{"formula": "Re4OsN", "sg": "P-6m2", "xc": "r2SCAN", "shear elastic modulus [GPa]": 231, "Young's modulus E [GPa]": 585}
{"formula": "Ba3Ga3Ge2O14Pa", "sg": "P321, No. 150", "xc": "r2SCAN", "shear elastic modulus [GPa]": 36, "Young's modulus E [GPa]": 96}
{"formula": "AsBiO4", "sg": "C2/c, No. 15", "xc": "r2SCAN", "shear elastic modulus [GPa]": 78, "Young's modulus E [GPa]": 199}
{"formula": "Rb2S4Zn3", "sg": "Ibam, No. 72", "xc": "r2SCAN+rVV10", "shear elastic modulus [GPa]": 19, "Young's modulus E [GPa]": 49}
{"formula": "YV7S14", "sg": "P-3", "xc": "r2SCAN", "shear elastic modulus [GPa]": 26, "Young's modulus E [GPa]": 66}
{"formula": "Ga2S3", "sg": "P63cm", "xc": "r2SCAN+rVV10", "shear elastic modulus [GPa]": 14, "Young's modulus E [GPa]": 35}
{"formula": "Li2VF6", "sg": "C2/m", "xc": "r2SCAN+rVV10", "shear elastic modulus [GPa]": 21, "Young's modulus E [GPa]": 55}
{"formula": "O3SrTe", "sg": "P2_1/c, No. 14", "xc": "r2SCAN", "shear elastic modulus [GPa]": 28, "Young's modulus E [GPa]": 71}
{"formula": "K2MgS4Si", "sg": "Fddd, No. 70", "xc": "r2SCAN+rVV10", "shear elastic modulus [GPa]": 10, "Young's modulus E [GPa]": 27}
{"formula": "B10BiGe2Sc7", "sg": "P3m1, No. 156", "xc": "r2SCAN", "shear elastic modulus [GPa]": 100, "Young's modulus E [GPa]": 236}
{"formula": "Al54Co12La5", "sg": "P6/mmm, No. 191", "xc": "r2SCAN", "shear elastic modulus [GPa]": 67, "Young's modulus E [GPa]": 163}
{"formula": "Ni5Zn3Ga2", "sg": "C2/m", "xc": "r2SCAN", "shear elastic modulus [GPa]": 50, "Young's modulus E [GPa]": 136}